Task: estimate the a mean-field microkinetic model on rev-vdW-DF2 (worse than guessing on published processes) result for thermal ALD Ir on Ir(111) (metal precursor Ir(MeCp)(COD), reactant gas N₂O) (doses: 10 Pa for 2 s then 100 Pa for 10 s, with 5 s purges, cod: 1,5-cyclooctadiene) (remark: this model missed its lab check; the model has no sink for the precursor's carbon, so any that stays limits growth; no growth of Ir, with solid C favoured; that may be false, as this functional puts deposition too far uphill).
Answer: net Ir growth per cycle (100 °C) 0.00 atoms/nm² and net Ir growth per cycle (200 °C) 0.00 atoms/nm²